Crystal	Space group	Case	Theory	Remark	Result
PbSi2C3(100) surface	Imm2	8.2 Å thin film	HSE06 hybrid DFT	doubtful: the step to a band edge, which was taken from another method's bands, may not hold here	calculated band gap 0.57 eV
CoPtAgAl	F-43m	(110) surface, 6.4 Å film	DFT (PBEsol)	-	spin polarisation near the Fermi level -55.54 %
Na2S(001) surface	Pnma	16.6 Å thin film	r2SCAN meta-GGA	-	electron affinity 1.59 eV
CoPtSi2	Pmc21	-	DFT-LDA	-	density of states within about 0.2 eV of the Fermi level 0.234 states/eV per atom
Ta3Ga2	P4/mbm	Al substituting for Ga, substitution level 1/12	optB88-vdW	-	density of states within about 0.4 eV of the Fermi level 0.369 states/eV per atom
ScAgP2S6	P-31c	two-dimensional crystal, 2-layer slab	PBE+D3(BJ)	doubtful	hole mass (harmonic mean over directions) 0.872 m_e
BaFe2TiO6	R3	Nb substituting for Ti, substitution level 1/4	DFT (PBE)	-	substitution energy 0.43 eV
moissanite-6H (SiC)	-	Bi substituting for Si (site 1 of 3), substitution level 1/24	RPBE	doubtful: it includes the strain energy of another functional's geometry	substitution energy 6.77 eV
ordered YSc0.5In0.5N2(11-20) surface	R-3m	5.1 Å thin film	DFT (PBE)	-	ionization potential 3.33 eV
FeCoNi(100) surface	I4mm	6.1 Å thin film	DFT (PBEsol)	-	net magnetic moment 1.71 μB per atom
ordered In0.25Al0.625Ga0.125As	Imm2	-	r2SCAN meta-GGA	-	volume 24.2 Å³ per atom
BaCo2As2	I4/mmm	-	SevenNet-0 (machine-learned potential)	-	volume 20.0 Å³ per atom